Calculated properties

| crystal | space group | system | functional | result | expt. |
|---|---|---|---|---|---|
| bcc Fe | Im-3m | (321) surface | r²SCAN+rVV10 | work function φ 4.35 eV | Fe (Im-3m): work function = 4.67 eV |
| SrCa2(PO4)2 | R-3 | - | HSE06, of the electrons alone, at long wavelengths | birefringence 0.006; refractive index 1.698 | - |
| GaHf2(112) slab | I4/mcm | - | r2SCAN meta-GGA | γ_surf 1.98 J/m^2 | - |
| Rh7Nb3 | C2/m | - | r2SCAN meta-GGA | modulus of elasticity in shear 123 GPa; Young modulus 319 GPa | - |